Computed values

Within r2SCAN, tetragonal intermetallic MgCu<sub>4</sub> (space group No. 87) is found to have an interband ε<sub>2</sub> at 0.5 eV of 66, an interband ε<sub>2</sub> at 0.75 eV of 40, an interband ε<sub>2</sub> at 1 eV of 13, an interband ε<sub>2</sub> at 1.25 eV of 6.5, an interband ε<sub>2</sub> at 1.5 eV of 3.6 and an interband ε<sub>2</sub> at 2 eV of 3.1.
Rb2LiCl3 (space group Cmcm) was studied in r2SCAN+rVV10, where its Bader volume averaged over Rb sites equals 26.7 Å^3, its Bader volume averaged over Li sites equals 3.6 Å^3 and its Bader volume averaged over Cl sites equals 35.6 Å^3.
orthorhombic Ce<sub>4</sub>ON<sub>3</sub> (space group No. 65) was studied in HSE06, where its largest absolute integrated magnetization in any Ce atomic sphere equals 0.91 Bohr magnetons.
Within r2SCAN, Ti5NbIn4 (space group P4/mmm) is found to have a log-log slope of magnetic moment versus volume of 3.53 and a B of 97.4 GPa.
Within r2SCAN, La2Ag3Sn2 (space group C2/m) is found to have a ⟨ε<sub>2</sub>^inter⟩ (800–2500 nm) of 27.
hexagonal Ta<sub>5</sub>S<sub>8</sub> (tantalum sulfide) (space group No. 194) was studied in r2SCAN, where its Bader volume averaged over Ta sites equals 13.3 Å^3 and its Bader volume averaged over S sites equals 21.6 Å^3.
CuIn5Se4S4 (space group P-42m) was studied in r2SCAN+rVV10 shifted to the HSE06 gap, where its calculated energy difference ΔE (absorption onset minus band gap) equals 0.04 eV, its photon energy at which the direct absorption coefficient reaches 10 μm⁻¹ equals 2.78 eV, its absorption coefficient at 589 nm from direct transitions equals 4.4 per μm and its maximum theoretical PV efficiency for a 0.5-micrometer-thick absorber (direct absorption only) equals 31.8 %.
cubic La<sub>4</sub>O<sub>3</sub>N (space group No. 221) was studied in r2SCAN, where its formation energy equals -2.71 eV per atom.
Within r2SCAN, orthorhombic Na<sub>2</sub>TlCaF<sub>8</sub> (sodium thallium calcium fluoride) (space group No. 47) is found to have a calculated width of the forbidden gap in the insulating spin sub-band of 3.90 eV.
trigonal KBiVBr<sub>6</sub> (potassium bismuth vanadium bromide) (space group No. 163) was studied in r2SCAN+U+rVV10, where its V–Br nearest-neighbor distance equals 2.66 angstrom, its Bi–Br nearest-neighbor distance equals 2.87 angstrom and its K–Br nearest-neighbor distance equals 3.22 angstrom.
orthorhombic CsH<sub>2</sub>F (space group No. 59) was studied in r2SCAN+rVV10, where its in-plane electron effective mass equals 0.72 m₀, its electron density-of-states effective mass equals 1.4 m₀, its N<sub>c</sub> at 300 K equals 4e+19 cm^-3, its energy distance from the lowest conduction band to the next equals 0.00 eV, its hole effective mass m<sub>h</sub>* equals 2.0 m₀ and its intralayer hole effective mass equals 1.3 m₀.
tetragonal intermetallic Ba<sub>2</sub>NiBi<sub>5</sub> (space group No. 107) was studied in r2SCAN+rVV10, where its formation energy equals -0.48 eV per atom.